Computed values

Mo3Al in Pm-3n | PBEsol + non-self-consistent spin-orbit coupling on rescaled r²SCAN geometries (remark: not checked against measurements) | bulk ballistic conductance per area at 300 K (along [10-1]) 0.482 ×10¹⁵ S/m²
cubic molybdenum in Im-3m, #229, free-standing (110) nanofilm (thickness 0.89 nm), 4 ML, T = 300 K, I ∥ [1-1-1] | r²SCAN (remark: not checked against measurements) | ballistic conductance per width (Fermi level shifted by -0.2 eV) 17.4 G₀/nm | ballistic conductance per width (Fermi level shifted by -0.1 eV) 18.0 G₀/nm | ballistic conductance per width (Fermi level shifted by +0.1 eV) 19.0 G₀/nm | ballistic conductance per width (Fermi level shifted by +0.2 eV) 20.5 G₀/nm
(103) twinning boundary in the MnP-type phase of NiSi | r²SCAN + Landauer transport (remark: this method missed its lab check on pure metals' clean boundaries; a lower structure may exist) | specific resistance 2.22 fΩ m² | mean electron reflection probability 55.4 % | Landauer conductance per area 0.2500 ×10¹⁵ S/m²
Ga2O3 with an amorphous structure, O atom (neighbours Ga at 1.86 Å (which has 4 O), Ga at 1.87 Å (3 O), Ga at 1.91 Å (4 O); 3.36 Å from the defect) at an O vacancy holding one H (charge 0; as H on metal; the missing O was bonded to 3 Ga; nearest metals Ga at 1.7 Å, Ga at 2.0 Å, Ga at 2.2 Å, Ga at 3.0 Å and Ga at 3.4 Å) | r²SCAN (remark: not checked against measurements; a learned potential made the glass; this form is never the stable one in HSE06) | isotropic ¹⁷O hyperfine coupling -71.8 MHz | principal ¹⁷O hyperfine value (smallest in size) -59.3 MHz | principal ¹⁷O hyperfine value (middle in size) -59.5 MHz | principal ¹⁷O hyperfine value (largest in size) -96.6 MHz
unsupported (100) nanosheet of 8 cation layers taken from cubic rock-salt GaN (Fm-3m), no adsorbates | r²SCAN+rVV10 (remark: this method missed its lab check) | change from the bulk in the spacing between cation layers 1 and 2 (counted from the surface, mean of both faces) -2.6 % | change from the bulk in the spacing between cation layers 2 and 3 (counted from the surface, mean of both faces) 0.4 % | change from the bulk in the spacing between cation layers 3 and 4 (counted from the surface, mean of both faces) -0.2 % | change from the bulk in the spacing between cation layers 4 and 5 (counted from the surface, mean of both faces) -0.1 %
Ir(111), with a quarter layer of O in fcc hollows (2×2), O atom (in CO; bonded to C) of reacted Mo(CO)6 (split into C5MoO5 (on Ir and O) and CO (on Ir)), coverage 0.98 per nm² | PBEsol ΔSCF on r²SCAN+rVV10 geometries (remark: not checked against measurements; other products may be lower) | core-level O 1s binding-energy shift (relative to O bonded to C in gaseous hexacarbonylmolybdenum, after adding the adsorbate-free surface's work function) -3.69 eV
α-cristobalite SiO2(101) with 4.9 single silanols per nm², band of the Si-O stretch of OH bonded to Si (mixed with the motion of the slab's own bonds; one mode per cell) at the reacting site after the step O-H* + InMe3 → O-InMe2* + CH4, 1.6 nm² cell | rev-vdW-DF2 (remark: such values missed their lab check in r2SCAN+rVV10; the product may have lower forms) | harmonic wavenumber 894 cm-1
amorphous SiO2 containing one OH for every six silicon atoms (simulated as Si36O75H6), one H2O molecule, lowest-energy solute site in one amorphous cell, centred 2.41 Å from the nearest atom of the solute-free host, minimum solute–host separation r(O–H) = 1.65 Å | rev-vdW-DF2 on r²SCAN+rVV10 geometries (remark: not checked against measurements; the glass is a bond-switching model) | solution energy (from the free gas, negative if bound) -0.83 eV
an O vacancy with added F near the interface of amorphous HfO2 on amorphous In3GaZn2O8, 6.4 Å into the amorphous In3GaZn2O8 from interface 1 | HSE (remark: one site in one model; not checked against measurements) | binding energy (positive if bound) relative to a free F atom (charge +1 before and after) 5.78 eV
bare Cu(111), reaction Hf(OtBu)4 → Hf(OtBu)3* + OtBu* (Hf(OtBu)4 = tetrakis(tert-butoxo)hafnium) at a full inhibitor layer of pyridine (bound by pyridine → C5H4N* + ½ H2; 4.7 per nm²), 1.48 nm² cell | rev-vdW-DF2//r²SCAN+rVV10 (remark: not checked against measurements; a surface atom is drawn up, over an unknown barrier; from a constrained structure, not a true saddle) | transition-state energy (relative to the separated reactants) 3.37 eV | activation barrier (from the adsorbed state) 4.10 eV | shift of the transition-state energy by the inhibitor (inhibited less uninhibited surface, each at its best site) 3.72 eV
gas-phase formation of Ga(SiHCl2)(CH3)2 and CH4 from Ga(CH3)3 and SiH2Cl2 by silylation | ωB97X-D3(BJ) | reaction entropy at 298 K and 1 bar -2.7 J/(mol K) | zero-point contribution to the reaction enthalpy 4.2 kJ/mol
aqueous conversion of [Sr(H2O)9]²⁺ (tricapped trigonal prismatic, singlet) to [Sr(H2O)8]²⁺ (square antiprismatic, singlet), balanced with H2O(l) | LC-ωPBE-D3(BJ)/SMD//B3LYP-D4 with no outer waters (remark: not checked against measurements) | standard Gibbs energy change at 25 °C -4.3 kJ/mol